Calculated properties

Within r2SCAN+rVV10, Ge(100)-(2×1) with mixed OH/H termination (one OH and one H on every dimer, all OH on a common side of the row) in which 0.8 OH/nm² have been swapped for Cl (periodic surface cell, 1.28 nm² in area) (remark: from a provisional projection) is found to have an average ICOHP of the Cl-Ge bonds for added Cl coordinated to 1 Ge of -5.89 eV and a ⟨ICOBI⟩(Cl–Ge), added Cl, CN_Ge = 1 of 0.83.